{"formula": "regular Si-O bond near the interface of SiO2 on relaxed Si0.25Ge0.75(001)", "case": "2.1 Å into the amorphous SiO2 from interface 1, total charge 0, reaction: among the atoms of Si-O + H2, a step that breaks Si-O and H-H and forms Si-H and O-H", "xc": "DFT-r2SCAN", "remark": "one path at one site in one model; not checked against measurements", "energy of the initial state relative to the neutral site alone and H2 in the gas [eV]": -0.01, "energy of the final state relative to the neutral site alone and H2 in the gas [eV]": 1.90}
{"formula": "an O vacancy near the interface of SiO2 on the polar faces of Al0.25Ga0.75N", "case": "5.9 Å into the amorphous SiO2 from interface 1, the metal face, (0001), of Al0.25Ga0.75N against SiO2, total charge 0, reaction: among the atoms of Si-Si + H2, a step that breaks H-H and forms Si-H and Si-H", "xc": "r2SCAN+rVV10", "remark": "one path at one site in one model; may include a change elsewhere in the stack; the reactants have a lower arrangement; not checked against measurements", "energy of the initial state relative to the neutral site alone and H2 in the gas [eV]": 0.10}
{"formula": "normal Si-N bond near the interface of a nitrided SiO2 layer on the polar faces of 4H-SiC", "case": "1.6 Å into the amorphous SiO2 from interface 1, the Si face, (0001), of 4H-SiC against nitrided SiO2, total charge 0, reaction: Si-N + H2 → Si-H + H-N", "xc": "RPBE", "remark": "one path at one site in one model; may include a change elsewhere in the stack; not checked against measurements", "energy of the initial state relative to the neutral site alone and H2 in the gas [eV]": 0.17, "energy of the transition state relative to the neutral site alone and H2 in the gas [eV]": 2.57, "energy of the final state relative to the neutral site alone and H2 in the gas [eV]": 1.28}
{"formula": "a regular Si-O bond near the interface of amorphous Hf0.5Zr0.5O2 on amorphous SiO2", "case": "1.5 Å into the amorphous SiO2 from interface 1, total charge 0, reaction: Si-O + H2 → Si-H + H-O", "xc": "r2SCAN+rVV10", "remark": "one path at one site in one model; not checked against measurements", "energy of the initial state relative to the neutral site alone and H2 in the gas [eV]": 0.48, "energy of the transition state relative to the neutral site alone and H2 in the gas [eV]": 1.23, "energy of the final state relative to the neutral site alone and H2 in the gas [eV]": 0.40}
{"formula": "V_O close to an interface of Si(001)/SiO2/Al-doped HfO2", "case": "0.8 Å into the amorphous SiO2 from interface 2, the first interface of SiO2 with HfO2, total charge 0, reaction: Si-Si + H2 → Si-H + H-Si", "xc": "RPBE", "remark": "one path at one site in one model; may include a change elsewhere in the stack; not checked against measurements", "energy of the initial state relative to the neutral site alone and H2 in the gas [eV]": 0.42, "energy of the transition state relative to the neutral site alone and H2 in the gas [eV]": 3.08, "energy of the final state relative to the neutral site alone and H2 in the gas [eV]": 0.60}
{"formula": "an O vacancy near the interface of Al2O3 on Si(001)", "case": "2.8 Å into the amorphous Al2O3 from interface 1, the upper (001) face of Si against Al2O3, total charge 0, reaction: the O vacancy + H2 → 2 H on its cations", "xc": "DFT-HSE06", "remark": "one path at one site in one model; not checked against measurements", "energy of the initial state relative to the neutral site alone and H2 in the gas [eV]": 0.34, "energy of the transition state relative to the neutral site alone and H2 in the gas [eV]": 1.12, "energy of the final state relative to the neutral site alone and H2 in the gas [eV]": -0.76}
{"formula": "regular network Al-O bond near the interface of a-Si3N4 with an a-Al2O3 overlayer", "case": "1.1 Å into the amorphous Al2O3 from interface 1, total charge 0, reaction: Al-O + H2 → Al-H + H-O", "xc": "RPBE", "remark": "one path at one site in one model; not checked against measurements", "energy of the initial state relative to the neutral site alone and H2 in the gas [eV]": 1.00, "energy of the transition state relative to the neutral site alone and H2 in the gas [eV]": 2.52, "energy of the final state relative to the neutral site alone and H2 in the gas [eV]": 2.14}
{"formula": "O vacancy in the interfacial region between HfO2 and the Ga-terminated GaAs(001) substrate", "case": "0.1 Å into the GaAs from interface 1, the upper cation-terminated (001) face of GaAs against HfO2, total charge 0, reaction: the O vacancy + H2 → 2 H on its cations", "xc": "HISS", "remark": "one path at one site in one model; not checked against measurements", "energy of the initial state relative to the neutral site alone and H2 in the gas [eV]": 0.41, "energy of the transition state relative to the neutral site alone and H2 in the gas [eV]": 2.06}